Simulation summary

At the harmonic transition-state theory on RPBE//rev-vdW-DF2 level, the reaction Ru(chd)(CO)3* → Ru(cyclo[CH2CHCHCHCHCH])(CO)3* + H* on Ru(10-15) precovered with 1.2 chd per nm² (1.69 nm² cell, chd: 1,3-cyclohexadiene) (remark: no saddle, as the path falls straight to the products; may be too fast, as any rise to the separated fragments isn't counted) shows a log10 of the reaction probability per collision from the gas (300 °C, if the layer doesn't block it) of -1.6.

According to harmonic transition-state theory on r²SCAN+rVV10//rev-vdW-DF2, HCOOH* → HCOO* + H* on Ir(111) precovered with 3.9 CO/nm² (surface cell area 1.03 nm²) (remark: the same calculation in rev-vdW-DF2 missed its lab check on clean surfaces' barriers; any barrier to entering the layer is left out) has a log10 of the reaction probability per collision from the gas (300 °C, if the layer doesn't block it) of -0.1.

At the harmonic transition-state theory on RPBE//rev-vdW-DF2 level, the surface step Al(CH3)2Cl(ads) → Al(CH3)Cl(ads) + CH3(ads) on Al/Sc-terminated Al3Sc(111) with a preadsorbed N(CH3)2 coverage of 4.3 nm⁻² (surface cell area 1.16 nm²) (remark: the saddle has no imaginary mode on a rigid slab; the layer rearranges into a higher form than its reference, and a lower one may exist; may be too fast, as any rise to the separated fragments isn't counted) shows a log10 of the reaction probability per collision from the gas (300 °C, if the layer doesn't block it) of -35.5.

At the harmonic transition-state theory on r²SCAN+rVV10//rev-vdW-DF2 level, the reaction WO2Cl2* → WOCl2* + O* on Si-terminated tetragonal WSi2(112) precovered with 8.0 Cl per nm² (1.24 nm² cell) (remark: the same calculation in rev-vdW-DF2 missed its lab check on clean surfaces' barriers; the layer has a lower arrangement that the search missed; the surface itself rearranges; the layer rearranges into a higher form than its reference, and a lower one may exist; may include a further rebuilding of the surface; may be too fast, as any rise to the separated fragments isn't counted) shows a log10 of the reaction probability per collision from the gas (300 °C, if the layer doesn't block it) of -3.8.